DFT results

formula & space group & functional & remark & enthalpy of mixing ΔH$_{mix}$ from the Cmmm end members ZrZn$_{5}$ and TiZn$_{5}$ [meV atom⁻¹] \\
\hline
monoclinic intermetallic ZrTiZn$_{10}$ & C2/m & WC & doubtful: it includes the strain energy of another functional's geometry & 6.022 \\